[PBEsol ΔSCF on r²SCAN geometries] 4H-carborundum, complex formed by Ga on the Si site and Ti on the Si site, 4H polytype, charge -1, on the Si site with 4 C at 1.89 to 1.90 Å and the Si site with 4 C at 1.88 to 1.89 Å, atom: Ga with 4 C at 2.00 to 2.01 Å, part of the defect (remark: such values missed their lab check, which had only other elements): Ga 2p BE shift referenced to the gallium-on-silicon defect with charge -1 = 0.09 eV
[HSE06-D3(BJ)//r²SCAN+rVV10] GaP(110) at zero adsorbate coverage, etch step ClF3(g) → Cl (on 1 P) + F (on 1 Ga and 1 P) + 2 F (each on 1 Ga), with the surface's Ga-P parted (ClF3 breaking its Cl-F bond), simulation cell with a 1.25 nm² cross-section parallel to the surface (remark: not checked against measurements): E(product) − E(separated reactants) = -8.10 eV
[rev-vdW-DF2//r²SCAN+rVV10] TiN(111)-Ti termination, bare, etch step CF4(g) → CF3 (on 3 Ti) + F (on 3 Ti) (CF4 breaking its C-F bond), simulation cell with a 0.93 nm² cross-section parallel to the surface (remark: not checked against measurements; its electronic state is in doubt; r2SCAN+rVV10's magnetism here may be an artefact): energy of adsorption before the reaction step (negative if bound) = -0.11 eV, E(product) − E(separated reactants) = -3.77 eV
[DFT-HSE06] ordered Hf0.5Zr0.5O2 [Pc], complex formed by Ta on the Hf site and Y on the Zr site, polar orthorhombic phase, Hf and Zr in alternate (001) planes, charge +1, spin 1/2, about C1 symmetry, nucleus: O with 2 Hf at 2.09 to 2.13 Å, 1 Zr at 2.20 Å and 1 Y at 3.02 Å, 2.7 Å from the atom with the most spin (remark: a lower, rearranged state exists): isotropic part of the ¹⁷O hyperfine tensor = -8.15 MHz, anisotropic ¹⁷O hyperfine coupling constant b (A∥ = a + 2b) = -8.53 MHz, ¹⁷O C_Q = 0.88 MHz, electric field gradient asymmetry parameter = 0.44, Voronoi atomic spin population ρ = 0.048 electrons, s-projected spin magnetization within the atom's PAW sphere = 0.001 electrons
[RPBE on r²SCAN geometries] V2N [P-31m], interstitial Ir (remark: not checked against measurements): solution energy of Ir relative to bulk Ir = 4.36 eV
[harmonic transition-state theory on RPBE//rev-vdW-DF2] Mo(CH2CHCHCH2)3(ads) → Mo(CH2CHCHCH2)2(CH2CHCCH2)(ads) + H(ads) on Mo(110) at a CH2CHCHCH2 precoverage of 1.7 nm⁻², 1.75 nm² of surface per periodic cell (remark: may be too fast, as any rise to the separated fragments isn't counted): log10(k_1/s⁻¹), forward step, T = 200 °C = 6.5, log10(k_1/s⁻¹), forward step, T = 300 °C = 7.7, log10(k_1/s⁻¹), forward step, T = 400 °C = 8.5
[r²SCAN+rVV10] H/Si(110) (H-capped everywhere but the reacting site), band of the symmetric Ge-H stretch of GeH3 bonded to Ge (one mode per cell) at the reacting site after the step GeH4(g) → GeH3* + H* (at two bonded surface atoms (bare Ge and bare Ge)), cell covering 1.3 square nanometres (remark: the product may have lower forms): harmonic normal-mode frequency = 2114 1/cm, anharmonicity-corrected wavenumber (Morse model) = 2036 1/cm, ω_harm (D in place of H) = 1499 1/cm
[PBEsol ΔSCF on HSE06 geometries] a-Al2O3/a-InGaZnO4 stack, O atom (bonded to 1 H at 0.98 Å, 1 Ga at 1.92 Å and 2 In at 2.23 to 2.47 Å; bonded to the added H; 5.8 Å into the amorphous InGaZnO4 from the interface) at C on O's site with added H (charge +7; 4.6 Å into the amorphous InGaZnO4 from the interface) in a stack (remark: atoms' shifts narrowly missed their lab check; one small model of the interface; includes a wider rearrangement of the stack; an unsure alignment; atoms move off their sites): ΔBE (O 1s, same atom, with defect minus without) = 2.55 eV, initial-state term of ΔE_B(O 1s) relative to the same atom in the defect-free model = 1.78 eV, final-state contribution to the O 1s core-level shift relative to the same atom without the defect = 0.77 eV
[r²SCAN+rVV10] bare rutile SnO2(110), etch step *OH + *OH → *O + H2O(g) (H2O forming from OH and a neighbouring OH; once the site has reacted with 2 HBr), 1.29 nm² cell (remark: not checked against measurements; sensitive to the slab's thickness; the initial surface may have a lower form): E_a = 2.36 eV, activation energy of the reverse reaction starting from the adsorbed products = 0.69 eV
[r²SCAN+rVV10] adatom of vanadium on free-standing monolayer 2H-WS2 (remark: not checked against measurements): formation energy of the neutral defect relative to bulk bcc V = 2.96 eV
[r²SCAN+rVV10] WCl5/fluorinated m-ZrO2(-111) (18.0 F nm⁻²), intact molecule, surface coverage 0.75 nm^-2 (remark: the surface is metastable, as it has a lower form; a bond of the surface opens): surface distortion energy = 1.25 eV, deformation energy of the adsorbate = 0.76 eV, adsorbate-surface interaction energy E_int at the adsorbed geometry = -3.04 eV, E_ads,nl (nonlocal dispersion part of the adsorption energy) = -0.59 eV, change in zero-point vibrational energy on adsorption = 0.03 eV, highest-frequency harmonic mode of the adsorbate = 482 1/cm
[rev-vdW-DF2] one Cl adatom on unsupported puckered single-layer GeSe (remark: such values missed their lab check): transition level ε(+/-) measured from the VBM = 0.00 eV, transition level ε(+/-) measured down from the CBM = 1.19 eV, (+1/-1) charge transition level relative to the vacuum level = -4.71 eV
[r²SCAN+rVV10] non-crystalline La2Si2O7, one N2 molecule, at the saddle point of the hop through one cell's limiting aperture, centered 1.68 Å from the closest atom of the undeformed glass, nearest contact N–O 2.44 Å (remark: a learned potential made the glass; bonds of the glass change; what the saddle joins is unconfirmed; the barrier is only a lower bound for its path; one of the path's saddles is unconfirmed, so the barrier may be too low): net molecular charge (Bader) = -0.11 e, bond length of the molecule = 1.119 Å, maximum host-atom displacement = 1.66 Å, energy cost of deforming the glass = 1.59 eV
[PBEsol on HSE06 geometries] gallium mononitride (GaN), complex formed by Cd on the Ga site and Mn on the Ga site, charge 0, spin 3/2, about Cs symmetry, nucleus: Ga with 4 N at 1.89 to 2.01 Å, 3.24 Å from the atom with the most spin, mean of 2 alike: ⁶⁹Ga quadrupolar coupling constant C_Q = 16.6 MHz, Voronoi atomic spin population ρ = 0.013 electrons
[r²SCAN with HSE06 band edges] Al8SbAs7 [F-43m], Hf on Al's site, an ordered alloy, on the 16e site with 4 As neighbours at a mean 2.48 Å, with the pure elements as reservoirs (remark: not checked against measurements): E_form (E_F at midgap) = 0.66 eV, favoured charge state with the Fermi energy at the middle of the band gap = 1 e
[DFT-r2SCAN] C adatom dangling bond above a second-layer C, backed by three Si, near the nitrided SiO2/4H-SiC interface on the polar faces, 0.5 Å into the amorphous SiO2 from interface 1, the Si face, (0001), of 4H-SiC against nitrided SiO2, total charge +1, reaction: C-H → bare C + H in a nearby bond (remark: one path at one site in one model; a route with other bond changes is lower; the bonds that change differ from those named; an end point may not be fully relaxed; more than one step, with one saddle converged; the path dips below its end; the same calculation in HSE06 missed its lab check): backward barrier = 0.43 eV
[rev-vdW-DF2] reaction Zr(cyclo[CCHCHCHCH])CpCl2* → ZrCpCl2* + cyclo[CCHCHCHCH]* on Al-terminated D023-ZrAl3(110) (remark: this method puts whole depositions too far uphill): reaction energy relative to isolated adsorbed species, without coadsorbate interactions = -0.03 eV
[PBEsol on r²SCAN geometries] Ca interstitial in a-ZrO2, total charge +2, E_F halfway between the band edges, sample mean over cells with the metal at each cell's lowest-energy site (remark: not checked against measurements; a learned potential made the glass): solution energy referenced to bulk Ca = -4.63 eV, E_sol (ref. free Ca atom) = -6.74 eV
[ωB97M-V/SMD//B3LYP-D4] first transition state in the aqueous cleavage of the Si-Si bond of SiH(SiH3)(OH)-SiH3 (a cluster model of silicon) by HF with H3O⁺, 3 further explicit waters, etchant at 1 mol/L, its parts already together, associative path; at this point: Si-F forms and H transfer: Wiberg bond order between the central Si and the leaving Si = 0.87, intrinsic atomic orbital partial charge on the central silicon atom = 0.81 e, IAO partial charge of the leaving silicon atom = 0.23 e, WBI of the forming Si–F bond = 0.24
[binary-encounter-Bethe (BEB) theory on G0W0 levels//ωB97X-D3(BJ)] gaseous Y(EtCp)3, name: tris(ethylcyclopentadienyl)yttrium (remark: not checked against measurements): total electron-impact ionization cross section at the peak = 60.0 Å², electron energy at the ionization cross section maximum = 70 eV
[r²SCAN on r²SCAN+rVV10 geometries] bare Cu(111) slab, Bi atom (bonded to 3 Cu of the surface) of reacted BiCl3 (split into Bi (on Cu) and 3 × Cl (on Cu)), θ = 1.14 nm⁻² (remark: other products may be lower): net Bader charge of the bismuth atom in the ground state = 0.19 e, Bader charge of Bi with the core hole (hole charge included) = -0.06 e, core-hole-induced increase in the adsorbate's Bader electron count (overestimates CT) = 1.24
[ωB97M-V//ωB97X-D3(BJ)] gas-phase ion-pair formation e⁻ + NiMe2(tmeda) → NiMe(tmeda)⁺ + CH3⁻ + e⁻, tmeda: tetramethylethylenediamine (remark: not checked against measurements): thermodynamic threshold energy at 0 K = 7.21 eV
[DFT-r2SCAN] amorphous Ga2O3 (a-Ga2O3), O atom (bonded to 3 Ga; 2.79 Å from the defect) at an O vacancy (charge +2; the missing O was bonded to 3 Ga; nearest metals Ga at 1.8 Å, Ga at 2.5 Å, Ga at 2.5 Å, Ga at 2.5 Å and Ga at 3.1 Å) (remark: such values missed their lab check; a learned potential made the glass; includes a lasting rearrangement of the glass): C_Q(¹⁷O) = 5.41 MHz, quadrupolar asymmetry parameter η_Q = 0.35
[HSE06 on r²SCAN geometries] amorphous indium zinc oxide with an atomic In:Zn ratio of 2:1, O atom (bonded to 2 In and 2 Zn; 3.92 Å from the defect) at interstitial H (charge -1; as a hydroxyl; nearest metals Zn at 2.4 Å, Zn at 2.6 Å, In at 2.7 Å, In at 2.8 Å and In at 2.8 Å) (remark: such values missed their lab check; a learned potential made the glass; it may ionize in a larger cell; metals trap two of the electrons, and in HSE06 such forms are almost never as stable as charge +1): C_Q(¹⁷O) = 4.81 MHz
[LAK ΔSCF on r²SCAN geometries] amorphous In-Ga-Zn-O (In:Ga:Zn = 1:4:1), In atom (neighbours O at 2.10, 2.14, 2.14 and 2.18 Å; H at 1.90 Å; nearest metal Ga at 3.20 Å; 1.9 Å from the defect) at interstitial H (charge -1; as H on metal; nearest metals In at 1.9 Å, In at 2.1 Å, Ga at 2.8 Å, In at 3.0 Å and Ga at 3.0 Å) (remark: not checked against measurements; a learned potential made the glass; usually not the lowest form at this charge; without the cell's charged background, about 0.2 eV higher per unit of positive charge): In 3d core-level binding energy shift relative to the In average in the defect-free film = 0.16 eV
[DFT-r2SCAN] α-quartz SiO2 [P3221], S on O's site next to Zr on Si's site, net spin 1 μB at charge +3 and 0 μB at charge +2, in a metastable form at charge +3 (remark: it has rearranged away from the named sites; an unsure charge correction; one charge would lose its carrier to a band): generalized coordinate change ΔQ, charge states +3/+2 = 3.31 amu^½ Å, peak atomic displacement for the +3/+2 charge-state pair = 0.37 Å
[RPBE//rev-vdW-DF2] reaction NiHCl* + H* → NiCl* + H2* on Al-terminated NiAl(100) (remark: this method puts whole depositions too far uphill): reaction energy relative to isolated adsorbed species, without coadsorbate interactions = 0.99 eV
[LAK on r²SCAN geometries] Al-substituted InAs (F-43m, 1.56% Al occupancy on the In site, 2.8×10²⁰ cm⁻³), periodic doping, neutral charge state, lattice vectors held at pristine r2SCAN+rVV10 values, SOC off (remark: not checked against measurements): impurity potential seen by electrons 1.25 eV from E_C at a crystal momentum transfer of 0.45 Å⁻¹ (rms matrix element × V_cell) = 30 eV Å³
[HSE06-D3(BJ)//r²SCAN+rVV10 with a ωB97M-V cluster correction] otherwise H-covered Ge(001)-2×1, reaction SnH3* + H* → SnH2* + H2(g) (elimination from an adsorbed fragment; the group's H leaves with the other site's H) at the two atoms of one dimer (Ge-SnH3 and Ge-H), 2.56 nm² cell (remark: not checked against measurements): E_a = 1.80 eV
[r²SCAN-D4 on a saddle from the learned potential OrbMol-v2] gas-phase ligand exchange between MoOF4 and Zn(C2H5)2 to form MoO(C2H5)F3 and Zn(C2H5)F (remark: not checked against measurements; DFT didn't confirm this saddle): electronic energy of the singlet transition state relative to the separated reactants = -1.6 kJ mol⁻¹
[rev-vdW-DF2] Al(Me-amd) adsorbed on Al/Ru-terminated RuAl(110), Me-amd: N,N'-dimethylacetamidinate: net QTAIM charge on the adsorbate = 1.11 e, work-function difference between the surface with and without the adsorbate, one adsorbate per 1.01 nm² = -1.42 eV, harmonic ν_max of the adsorbate = 3057 1/cm
[RPBE] interfacial Ag in the Rh(111)/Al2O3(0001) coincidence interface (alpha polymorph of Al2O3, Al-terminated), Γ = 1/0.75 atoms/nm², 3:1 interface supercell, twisted by 30°, Al2O3 lattice strained -2.2% and -2.2% (remark: the same calculation in r2SCAN missed its lab check; an idealized interface, with no sites tried inside the Al2O3; the cell's two interfaces act on each other across the thin layer): Rice-Wang embrittlement energy per solute atom, signed negative for embrittlers and positive for cohesion enhancers, solute ending up on the Rh fracture surface = -0.64 eV